formula, symmetry, system, functional, remark, work function [eV], observed
LaAu, -, "(001)-oriented slab, approx. thickness 9 Å, Ag instead of the outermost Au", v2-sregTM, -, 3.0, -
Sc2Ru3In, Cmmm, "(1 0 0) surface, 8.8 Å thick", DFT-PBEsol, -, 4.3, -
Y2Al3Si2, C2/m, "(0 0 1) surface, 6.4 Å thick", DFT (LDA), -, 3.4, -
AlB2-type HfB2, -, "(10-11) surface, 6.4 Å thick", r²SCAN+SOC, -, 4.1, HfB2 (P6/mmm): work function 3.85 eV
TiIrZn2, P21/m, "(010) surface, 8.5 Å film", DFT (LDA), -, 4.8, -
YCuSi, P-6m2, "(11-20) surface, 4.1 Å thick", TM, -, 3.7, -
Pt2AuCu, P63/mmc, "(11-20) surface, 5.5 Å thick", DFT-HSE06, -, 5.3, -
SrAg2Al2, I4/mmm, "(1 0 0) surface, 8.7 Å thick", r²SCAN+SOC, -, 3.5, -
TaMo6, I4/mmm, "(1 0 0) surface, 4.7 Å thick", DFT-HSE06, -, 3.7, -
La3W2N6, I4/mmm, "(1 0 1) surface, 7.8 Å thick", r²SCAN+SOC, -, 2.8, -
TaSnSe2, P63/mmc, "(11-20) surface, 6.8 Å thick", DFT-HSE06, doubtful, 4.4, -
Cu2PSe4, I-42m, "(1 0 1) surface, 4.8 Å thick", r²SCAN+SOC, -, 5.6, -
Pd5Au, C2/m, "(0 1 0) surface, 4.1 Å thick", r²SCAN+SOC, -, 4.5, -
Co6Cu, C2/m, "(0 0 1) surface, 7.3 Å thick", DFT-r2SCAN, -, 4.5, -
Pt4S2Se3Te3, -, "Sb substituting for Te (site 1 of 3) in a sheet, 1 in 6", r²SCAN+D3(BJ), doubtful, 4.6, -
RuIrCu, -, "(101)-oriented slab, approx. thickness 10 Å, Rh instead of the outermost Cu", DFT-r2SCAN, -, 4.8, -